GdOBr [#129] by r²SCAN+rVV10 and HSE06 => electronic part of the relative permittivity (εel) 4.03, ε_ionic 8.17, optical refractive index 2.01, Δn 0.121, sub-bandgap reflectance 0.112, optical polarizability 7.32 Å³ per formula unit
Ca₁₁Si₄O₁₈S [#139] by DFT (r2SCAN) (remark: has imaginary modes) => electronic part of the relative permittivity (εel) 3.13, optical refractive index 1.77, Δn 0.014, sub-bandgap reflectance 0.077, optical polarizability 47.5 Å³ per formula unit, highest polar LO phonon frequency 985 cm-1; vs experiment: Ca11Si4O18S (jasmundite, I-4m2): refractive index 1.75 (at 589 nm)
TaNbO₅ [#9] by hybrid DFT (HSE06) => electronic part of the relative permittivity (εel) 4.71, optical refractive index 2.17, Δn 0.243, sub-bandgap reflectance 0.136, optical polarizability 12.0 Å³ per formula unit
Ba₂ZrO₄ [#55] by hybrid DFT (HSE06) => electronic part of the relative permittivity (εel) 3.89, optical refractive index 1.97, Δn 0.055, sub-bandgap reflectance 0.107, optical polarizability 13.9 Å³ per formula unit
α-Zn₃V₂O₈ by DFT (r2SCAN) => electronic part of the relative permittivity (εel) 4.59, ε_ionic 8.53, optical refractive index 2.14, Δn 0.037, sub-bandgap reflectance 0.132, optical polarizability 18.7 Å³ per formula unit
johannsenite (CaMnSi₂O₆) by hybrid DFT (HSE06) => electronic part of the relative permittivity (εel) 2.94, optical refractive index 1.72, Δn 0.038, sub-bandgap reflectance 0.069, optical polarizability 10.9 Å³ per formula unit; vs experiment: refractive index 1.71 (johannsenite, at 589 nm, least principal value)
CuGaTeS [#24] by hybrid DFT (HSE06) => electronic part of the relative permittivity (εel) 8.11, optical refractive index 2.85, Δn 0.022, sub-bandgap reflectance 0.231, optical polarizability 15.3 Å³ per formula unit
Y₂ScIn₃Se₆ [#12] by r²SCAN and r²SCAN+rVV10 => electronic part of the relative permittivity (εel) 9.28, ε_ionic 24.4, optical refractive index 3.05, Δn 0.282, sub-bandgap reflectance 0.256, optical polarizability 56.8 Å³ per formula unit
CaMgSi₂O₆ [#15] by DFT (r2SCAN) => electronic part of the relative permittivity (εel) 2.64, ε_ionic 3.99, optical refractive index 1.63, Δn 0.026, sub-bandgap reflectance 0.057, optical polarizability 10.6 Å³ per formula unit; vs experiment: refractive index 1.67 (diopside, at 589 nm, single value), size of the birefringence 0.03 (diopside, at 589 nm)
Ba₃MnSb₂O₉ [#15] by hybrid DFT (HSE06) => electronic part of the relative permittivity (εel) 3.81, optical refractive index 1.95, Δn 0.036, sub-bandgap reflectance 0.104, optical polarizability 25.6 Å³ per formula unit
La₂SF₄ [#136] by DFT (r2SCAN) => electronic part of the relative permittivity (εel) 3.84, ε_ionic 10.9, optical refractive index 1.96, Δn 0.004, sub-bandgap reflectance 0.105, optical polarizability 13.0 Å³ per formula unit
Mn₂SiS₄ olivine by hybrid DFT (HSE06) => electronic part of the relative permittivity (εel) 5.65, optical refractive index 2.38, Δn 0.105, sub-bandgap reflectance 0.166, optical polarizability 20.0 Å³ per formula unit
Ag3AsO4 [R3c] by DFT (r2SCAN) => electronic part of the relative permittivity (εel) 4.90, ε_ionic 11.9, optical refractive index 2.21, Δn 0.023, sub-bandgap reflectance 0.143, optical polarizability 15.6 Å³ per formula unit
MgMoF5 [C2/c] by hybrid DFT (HSE06) => electronic part of the relative permittivity (εel) 2.22, optical refractive index 1.49, Δn 0.022, sub-bandgap reflectance 0.039, optical polarizability 6.52 Å³ per formula unit
Sc₂V₂O₇ [#227] by r²SCAN+U and HSE06 (remark: has imaginary modes) => electronic part of the relative permittivity (εel) 5.81, optical refractive index 2.41, Δn 0.000, sub-bandgap reflectance 0.171, optical polarizability 16.7 Å³ per formula unit, highest polar LO phonon frequency 793 cm-1
BaCaMnTe₃ [#63] by hybrid DFT (HSE06) => electronic part of the relative permittivity (εel) 6.17, optical refractive index 2.48, Δn 0.066, sub-bandgap reflectance 0.182, optical polarizability 30.2 Å³ per formula unit
Zr3O3N2 [Cmc21] by DFT (r2SCAN) => electronic part of the relative permittivity (εel) 5.44, ε_ionic 13.6, optical refractive index 2.33, Δn 0.131, sub-bandgap reflectance 0.160, optical polarizability 16.4 Å³ per formula unit
Ba₃P₄O₁₃ [#2] by DFT (r2SCAN) => electronic part of the relative permittivity (εel) 2.66, ε_ionic 8.23, optical refractive index 1.63, Δn 0.022, sub-bandgap reflectance 0.058, optical polarizability 25.9 Å³ per formula unit
TlCu₃S₂ [#12] by DFT (r2SCAN) (remark: has imaginary modes) => electronic part of the relative permittivity (εel) 11.5, optical refractive index 3.39, Δn 0.216, sub-bandgap reflectance 0.296, optical polarizability 20.0 Å³ per formula unit, highest polar LO phonon frequency 316 cm-1
KNa2FeO3 [Pnma] by hybrid DFT (HSE06) => electronic part of the relative permittivity (εel) 3.04, optical refractive index 1.74, Δn 0.057, sub-bandgap reflectance 0.073, optical polarizability 9.94 Å³ per formula unit
SrZrO3 [Cmcm] by hybrid DFT (HSE06) => electronic part of the relative permittivity (εel) 4.01, optical refractive index 2.00, Δn 0.015, sub-bandgap reflectance 0.112, optical polarizability 8.33 Å³ per formula unit
Cs2CdV2O6Cl2 [Cm] by hybrid DFT (HSE06) => electronic part of the relative permittivity (εel) 3.07, optical refractive index 1.75, Δn 0.068, sub-bandgap reflectance 0.075, optical polarizability 26.8 Å³ per formula unit
CaYCuSe₂S [#63] by hybrid DFT (HSE06) => electronic part of the relative permittivity (εel) 6.53, optical refractive index 2.56, Δn 0.100, sub-bandgap reflectance 0.191, optical polarizability 20.5 Å³ per formula unit
Na₂Tm₂B₂TeO₁₀ [#14] by hybrid DFT (HSE06) => electronic part of the relative permittivity (εel) 3.05, optical refractive index 1.75, Δn 0.023, sub-bandgap reflectance 0.074, optical polarizability 19.3 Å³ per formula unit